Calculated properties

Crystal & Symmetry & Case & Functional & Remark & Result \\
\hline
amorphous In-Ga-Zn oxide (In:Ga:Zn = 3:1:2) & - & O vacancy (charge +1; the missing O was bonded to 1 In and 2 Zn; nearest metals In at 2.0 Å, Zn at 2.1 Å, Zn at 2.2 Å, In at 3.3 Å and Ga at 3.5 Å) & LAK on r2SCAN geometries & not checked against measurements; a learned potential made the glass; this form is never the stable one in HSE06 & standard deviation of the whole ESR pattern from In, Ga and H hyperfine splittings 275.0 mT; standard deviation of the whole ESR pattern from In, Ga and H hyperfine splittings (without the nucleus that adds most) 6.9 mT; participation ratio of the spin (as a share of a cell of about 170 atoms) 0.052 \\
amorphous In-Ga oxide (In:Ga = 1:5) & - & O atom (bonded to 3 Ga; 3.49 Å from the defect) at interstitial H (charge -1; as H on metal; nearest metals Ga at 1.6 Å, In at 2.5 Å, Ga at 3.0 Å, Ga at 3.2 Å and Ga at 3.5 Å) & DFT (r2SCAN) & not checked against measurements; a learned potential made the glass; usually not the lowest form at this charge; without the cell's charged background, about 0.2 eV higher per unit of positive charge; with the core hole its sign may differ & initial-state O 1s binding-energy shift (relative to its element's mean in the defect-free film) -0.66 eV; initial-state O 1s binding-energy shift (relative to the same atom without the defect) -0.33 eV \\
amorphous Ga$_{2}$O$_{3}$ (a-Ga$_{2}$O$_{3}$) & - & Ga atom (neighbours O at 1.88, 1.90, 1.90 and 1.99 Å; nearest metal Ga at 2.76 Å; 2.0 Å from the defect) at an O vacancy (charge +1; the missing O was bonded to 3 Ga; nearest metals Ga at 1.7 Å, Ga at 2.0 Å, Ga at 2.8 Å, Ga at 3.1 Å and Ga at 3.4 Å) & LAK on r2SCAN geometries & not checked against measurements; a learned potential made the glass; it may ionize in a larger cell; the isotropic part lacks core polarization; this form is never the stable one in HSE06 & isotropic ⁶⁹Ga hyperfine coupling 1120 MHz; principal ⁶⁹Ga hyperfine value (smallest in size) 1087 MHz; principal ⁶⁹Ga hyperfine value (middle in size) 1090 MHz; principal ⁶⁹Ga hyperfine value (largest in size) 1183 MHz \\
elementary step NiCl$_{2}$(ads) + Si(ads) → NiCl(ads) + SiCl(ads) on the Si-terminated (111) surface of NiSi$_{2}$ & - & - & r2SCAN+rVV10//rev-vdW-DF2 & this method puts whole depositions too far uphill & reaction energy (each species adsorbed separately) -0.54 eV \\
gaseous CuHF⁺ & - & singlet, rearranged, cation of: fluorohydridocopper & ωB97X-D3(BJ) & - & zero-point energy 0.287 eV \\
[In(S$_{2}$O$_{3}$)(H$_{2}$O)$_{5}$]+ in aqueous media & - & octahedral, singlet, ligand bound by 1 S; ligand, in any protonation state: thiosulfate & ωB97M-V/SMD//B3LYP-D4 with no outer waters & - & Wiberg bond order from In to the ligand's S 0.77; lowest Wiberg bond order from In to water 0.29; highest Wiberg bond order from In to water 0.30 \\
beta-trisilicon tetranitride & - & vanadium-for-Si substitution, overall spin moment 2 μB when the defect charge is -1, 3 μB when it is -2 & DD-r2SCAN & such values missed their lab check & emission width at 0 K (hole capture at charge -2) 0.60 eV \\
the gas-phase dissociative ionization e⁻ + Ru(CO)3(NCMe) → Ru(CO)2(NCMe)⁺ + CO + 2 e⁻ & - & NCMe: acetonitrile & r2SCAN-D4//ωB97X-D3(BJ) & not checked against measurements & thermochemical threshold energy at 0 K 8.41 eV \\
dimethylaluminum chloride (DMAC) adsorbed on Cl-terminated Ge(111) with one Cl per outermost Ge atom & - & non-dissociative adsorption, θ = 0.80 nm⁻² & RPBE-D3//r2SCAN+rVV10 & not checked against measurements & adsorption energy (against half a free [AlMe2Cl]2 molecule) 0.24 eV \\
InGaZnO4 & P2/m & S on O's site, with its cations ordered, on the O site with 3 In + 1 Zn neighbours at a mean 2.12 Å, net spin 0 μB at charge +4 and 1 μB at charge +3 & DD-r2SCAN & it has rearranged away from the named sites; one charge is never the lowest (negative U); an unsure charge correction; from an extrapolated curve; such barriers missed their lab check, and real ones can be far lower & classical capture barrier from the configuration-coordinate curves (electron capture at charge +4) 0.08 eV; Marcus capture barrier (electron capture at charge +4) 0.10 eV; Marcus capture barrier (hole capture at charge +3) 0.00 eV \\
fluorinated monoclinic ZrO2(-111), with 18.0 F per nm² & - & etch step *ZrF4 + *O + HF(g) + HF(g) → *ZrF4-F + *O-H + HF(g) (HF splitting its H-F bond over ZrF4 and O, with a second HF as the proton's relay), at a site with one Zr that starts bonded to O at 1.97, O at 1.99, O at 2.24, F at 2.02, F at 2.07, F at 2.16 and F at 2.36 Å, 1.33 nm² cell & r2SCAN+rVV10 & not checked against measurements; the surface is metastable, as it has a lower form & activation barrier (from the adsorbed state) 1.17 eV; transition-state energy (relative to the separated reactants) -0.17 eV; reverse barrier (from the adsorbed products) 0.03 eV; overall barrier (largest rise from any state to a later one, desorption included) 1.69 eV \\
otherwise H-saturated Si(001)(2×1) & - & reaction H* + Br* → HBr(g) (recombinative desorption) at the two atoms of one dimer (Si-H and Ge-Br), 2.36 nm² surface cell & HSE06-D3(BJ)//r2SCAN+rVV10 & r2SCAN+rVV10 missed its lab check on barriers; the saddle may be that of another motion & activation barrier 2.45 eV; reverse barrier (from the adsorbed products) 0.02 eV; overall barrier (largest rise from any state to a later one, desorption included) 2.71 eV \\
C-type yttrium(III) oxide & - & complex of an interstitial H atom and a F-for-O substitution (H$_\text{i}$–F$_\text{O}$), lowest formation energy configuration for each q & DFT (r2SCAN) & the pair may not be bound; not checked against measurements & lowest principal value of the elastic dipole (positive if it expands the crystal) (charge +2, Fermi level at the valence band top) 2.4 eV; middle principal value of the elastic dipole (positive if it expands the crystal) (charge +2, Fermi level at the valence band top) 4.7 eV; highest principal value of the elastic dipole (positive if it expands the crystal) (charge +2, Fermi level at the valence band top) 6.3 eV \\
a shorted capacitor of polar (Pca21) HfO2 (001) between Si-ended NiSi2(001) electrodes & - & 8 cation planes thick, fluorite-type NiSi2 strained to fit the film, abrupt single-domain model, polarization counted from cubic fluorite & HSE06 band edges on the r2SCAN+rVV10 line-up & this method missed its lab check; the electrode is strained by up to 6.7%; an electrode reconstructed & electron barrier (interface that the polarization points away from) 2.25 eV; electron barrier (interface that the polarization points toward) 1.96 eV; hole barrier (interface that the polarization points away from) 3.86 eV; hole barrier (interface that the polarization points toward) 4.15 eV \\
reaction of adsorbed SiH$_{4}$ with adsorbed Cl to give adsorbed SiH$_{3}$ and HCl on the Si-terminated hexagonal MoSi$_{2}$(10-11) surface & - & - & rev-vdW-DF2 & not checked against measurements & reaction energy (each species adsorbed separately) 0.51 eV \\
zinc-blende InAs & F-43m & Y on In's site, neutral, 1e20 defects/cm³ & HSE06 (partly with r2SCAN force constants) + T-matrix and Boltzmann transport & the same calculation in r2SCAN missed its lab check & reduction of the lattice thermal conductivity at 300 K 45 %; added thermal resistivity at 300 K 30 m K/kW \\
the reaction Si3H8* + Cl* → SiH3SiH2SiH2* + HCl* on Si-terminated ZrSi2(021) (axes c < a < b) & - & - & rev-vdW-DF2 & not checked against measurements; a pose with a barely broken bond is lower & reaction energy (each species adsorbed separately) 0.58 eV \\
diamond cubic Si & Fd-3m & interstitial Ge, net spin 0 μB at charge +2 and 1 μB at charge +1 & hybrid DFT (HSE06) & one charge is never the lowest (negative U); such barriers missed their lab check, and real ones can be far lower & classical capture barrier from the configuration-coordinate curves (hole capture at charge +1) 0.26 eV \\
first transition state for Mo–O bond cleavage in MoO$_{2}$(OH)-OMoO$_{2}$OH (MoO$_{3}$ cluster model) by NH$_{3}$ in water & - & 3 further explicit waters, etchant at 1 mol/L, a path on which the metal first binds the new group; at this point: Mo-N forms and H transfer & B3LYP-D4/C-PCM & - & Mo-O distance (bond to the leaving group) 1.850 Å; magnitude of the imaginary frequency 192 cm-1; Mo-N distance (forming bond) 3.022 Å; angle between the forming bond and the bond to the leaving group 77 degrees \\
amorphous SiOCN with 11% H (modelled as Si40O40N18C10H14) & - & reaction Si-N + NH3 → Si-NH2 + H-N of one molecule with one Si-N bond, at one 1.73 Å bond picked as typical, with the attacked Si bonded to 2 O, 1 N and 1 C, and the leaving N to 3 Si at angles of 116° and 118° to the bond, with the molecule beside it, before it reacts & r2SCAN+rVV10 & the glass is a bond-switching model & Bader charge of the attacked Si 3.09 e; Bader charge of the leaving N -2.32 e; Bader charge of the molecule's N -1.20 e; Bader charge of the transferred H 0.40 e \\
amorphous TiO$_{2}$ with 4.1 OH/nm² & - & reaction O-[C6H11]* + MoCl5 → O-MoCl4* + [C6H11]Cl at a full inhibitor layer of 3-hexyne (bound by hexyne + H* → C6H11*; 2.7 per nm²), 1.46 nm² supercell & optB88-vdW//r2SCAN+rVV10 & not checked against measurements; one patch of a glass that a learned potential made; the separated products may be too high & reaction energy (from the separated reactants to the separated products) -0.61 eV \\
amorphous indium gallium zinc oxide with an atomic ratio of In:Ga:Zn = 2:2:1 & - & In atom (bonded to 5 O; 2.84 Å from the defect) at interstitial H (charge -1; as H on metal; nearest metals Zn at 1.6 Å, In at 2.1 Å, Ga at 2.7 Å, In at 2.8 Å and In at 3.3 Å) & HSE06 on r2SCAN geometries & such values missed their lab check, which had only other elements; a learned potential made the glass; usually not the lowest form at this charge; includes a lasting rearrangement of the glass & quadrupole coupling C_Q of ¹¹⁵In -238 MHz \\
amorphous SiO2 with 4.1 OH per nm² & - & etch step (*O)2SiF2 + HF(g) → (*O)SiF3 + *OH (HF breaking the Si-O back bond; once the site has reacted with 1 HF), at a site where one Si atom starts bonded to F at 1.57, F at 1.57, O at 1.61, O at 1.61 Å, 1.45 nm² cell & ωB97M-V//r2SCAN+rVV10 with a CCSD(T) cluster correction & not checked against measurements; one patch of a glass that a learned potential made; one site of one small amorphous model; the surface is metastable, as it has a lower form & adsorption energy before reaction (negative if bound) -0.65 eV; reaction energy (from the separated reactants to the product) -0.51 eV \\
Ni$_{3}$Si (trinickel silicide) & #221 & Ni-Si divacancy & DFT (r2SCAN) & this method missed its lab check on diffusion in compounds; uses lower magnetic states in which it wasn't relaxed & effective formation energy (stoichiometric crystal at 300 °C) 3.48 eV \\
Ru atom inserted into amorphous Ta$_{3}$N$_{5}$ & - & averaged over cells with only the lowest-energy site of each counted & r2SCAN+rVV10 on r2SCAN geometries & not checked against measurements; a learned potential made the glass; charge or spin leaves the guest in some cells & transition level above valence band (+2/+1) 1.30 eV; transition level above valence band (+1/0) 1.43 eV \\
gas-phase reaction Sn(OEt)4 + H2O → Sn(OH)(OEt)3 + EtOH & - & - & transition-state theory on ωB97M-V//PBE0-D3(BJ) & not checked against measurements; the saddle lies below the separated products; the reactants first form a complex; the barrier from the reactants' complex may be much higher & log10 of the rate per molecule in s⁻¹ under 100 Pa of the co-reactant (200 °C) 2.9; log10 of the rate per molecule in s⁻¹ under 100 Pa of the co-reactant (300 °C) 2.8; log10 of the rate per molecule in s⁻¹ under 100 Pa of the co-reactant (400 °C) 2.7 \\
interstitial H in amorphous In-Ga-O with an In/Ga atomic ratio of 3/1 & - & 180-atom supercell, sample 7 & DD-PBE0 + transition-state theory with r2SCAN prefactors & a learned potential made the glass; the activation energy is too high, to judge by measurements & log10 of the defect's diffusivity in cm²/s (charge +1, at 100 °C) -17.1; log10 of the defect's diffusivity in cm²/s (charge +1, at 200 °C) -13.7; log10 of the defect's diffusivity in cm²/s (charge +1, at 300 °C) -11.5; log10 of the defect's diffusivity in cm²/s (charge +1, at 400 °C) -9.9 \\
coherent epitaxial Ir film on Rh(110) & - & film thickness 1 ML & r2SCAN+rVV10 & the slab's magnetism may be an artefact & work function 5.03 eV; shortest distance from the first layer to substrate Rh 2.58 Å; Bader charge per atom of the first layer -0.11 e; magnitude of the top layer's Hirshfeld spin moment per atom 0.51 μB; top layer's d-band centre relative to the Fermi level -2.19 eV \\
normal spinel magnesium aluminum oxide & - & Fe-for-Mg substitution (FeMg) & DD-RSH-CAM & - & distance from the Fe atom to its nearest neighbour, O (charge 0) 1.98 Å; displacement of the Fe atom from the lattice site (charge 0) 0.00 Å \\
the reaction CCHCHCHC* + O* → CCHCHCC* + OH* on Ir(211) & - & - & optB88-vdW//rev-vdW-DF2 & the same calculation in rev-vdW-DF2 missed its lab check & activation barrier from the separately adsorbed reactants 1.77 eV \\
aqueous half-reaction [Co(C6H5O7)(H2O)3] + e⁻ ⇌ [Co(C6H5O7)(H2O)3]⁻ & - & ligand, in any protonation state: citrate & r2SCAN-D4/SMD//B3LYP-D4 with no outer waters and a literature proton hydration energy & the same calculation in ωB97M-V/SMD missed its lab check; the method's mean absolute error on like measurements is 0.26 V & standard reduction potential vs SHE 0.47 V \\
aqueous equilibrium C10H14N2O8²⁻ ⇌ C10H13N2O8³⁻ + H⁺ & - & ligand, in any protonation state: ethylenediaminetetraacetate & LC-ωPBE-D3(BJ)/SMD//B3LYP-D4 with no outer waters and a literature proton hydration energy & the same calculation in ωB97M-V/SMD missed its lab check; the method's mean absolute error on like measurements is 3.8 log units & pKa at 25 °C 13.9 \\